ordered Cs₀.₅Rb₀.₅LaO₂ (P6̄m2), -3% uniaxial strain along [1-100], other dimensions held by PBEsol => strong-absorption onset (α = 10 μm⁻¹) 4.229 eV, optical reflectivity at a wavelength of 589 nm 13.37 %, refractive index at 589 nm 2.153, extinction coefficient at 589 nm 0.000, refractive index at 193 nm 2.221, extinction coefficient at 193 nm 1.035
yttrium scandium indium oxide Y₂ScInO₆ (R3̄) by MN15-L => strong-absorption onset (α = 10 μm⁻¹) 5.599 eV, optical reflectivity at a wavelength of 589 nm 11.11 %, refractive index at 589 nm 2.000, extinction coefficient at 589 nm 0.000, refractive index at 193 nm 2.840, extinction coefficient at 193 nm 0.761
calcium silver sulfide CaAg₂S₂ (P3̄m1), at 5 GPa by HSE06 => strong-absorption onset (α = 10 μm⁻¹) 3.874 eV, optical reflectivity at a wavelength of 589 nm 20.61 %, refractive index at 589 nm 2.660, extinction coefficient at 589 nm 0.077, refractive index at 193 nm 2.509, extinction coefficient at 193 nm 1.565
chromium silicide CrSi₂ (Fddd), +1.12% shear strain between [010] and [100] by r2SCAN => strong-absorption onset (α = 10 μm⁻¹) 0.979 eV, optical reflectivity at a wavelength of 589 nm 50.27 %, refractive index at 589 nm 4.361, extinction coefficient at 589 nm 2.517, refractive index at 193 nm 2.657, extinction coefficient at 193 nm 3.946 [observed: CrSi2 (P6222): refractive index 0.946 (at 163.1 nm, polycrystalline film, synchrotron ellipsometry)]
chalcopyrite ZnSnP₂, +2% biaxial strain in the (001) plane, other dimensions held by HSE06 => strong-absorption onset (α = 10 μm⁻¹) 2.564 eV, optical reflectivity at a wavelength of 589 nm 30.47 %, refractive index at 589 nm 3.455, extinction coefficient at 589 nm 0.170, refractive index at 193 nm 1.809, extinction coefficient at 193 nm 2.674
ordered Sr₀.₅Ca₀.₅MoO₄ (I4̄) by BEEF-vdW => strong-absorption onset (α = 10 μm⁻¹) 3.978 eV, optical reflectivity at a wavelength of 589 nm 14.72 %, refractive index at 589 nm 2.245, extinction coefficient at 589 nm 0.000, refractive index at 193 nm 2.203, extinction coefficient at 193 nm 0.704
lanthanum fluoride LaF₃ (P6₃/mmc), -1% uniaxial strain along [0001] by QSGW => strong-absorption onset (α = 10 μm⁻¹) 13.15 eV, optical reflectivity at a wavelength of 589 nm 4.423 %, refractive index at 589 nm 1.533, extinction coefficient at 589 nm 0.000, refractive index at 193 nm 1.583, extinction coefficient at 193 nm 0.000 [observed: unstrained LaF3 (P-3c1): refractive index 1.602 (at 546 nm)]
cadmium iodide CdI₃ (C2) by HSE06 => strong-absorption onset (α = 10 μm⁻¹) 3.103 eV, optical reflectivity at a wavelength of 589 nm 15.85 %, refractive index at 589 nm 2.323, extinction coefficient at 589 nm 0.000, refractive index at 193 nm 1.916, extinction coefficient at 193 nm 0.604